First-principles data

A C atom (bonded to H and 2 C, and to Pt of the surface) of intact adsorbed acetylacetone (enol) on clean Pt(111) (θ = 0.94 nm⁻²) was studied in r2SCAN+rVV10, where its length of the C–H bond equals 1.09 Å, its minimum C–C bond length equals 1.43 Å, its maximum bond distance r_max(C–C) equals 1.50 Å, its adsorbate–substrate bond distance d(C–Pt) equals 2.16 Å and its z − z(top heavy atom of the adsorbate-free surface) equals 2.1 Å.